Formula & Space group & System & Functional & Result \\
\hline
AsGa2In2N3 & P3m1 & - & r²SCAN & a 3.568 Å; length of lattice vector c 11.70 Å; volumetric mass density 6.257 g/cm³; mean distance to the closest neighbouring atom 2.069 Å; shortest center-to-vertex distance in the N coordination polyhedron 1.937 Å; maximum first-shell N–neighbour separation r_max 2.184 Å \\
Al8As3Sb5 & R3m & R3m-type order, 12% pairs of dissimilar atoms & GGA-PBEsol & energy per atom referenced to the R3m-ordered phase with 25% unlike pairs -0.790 meV/atom \\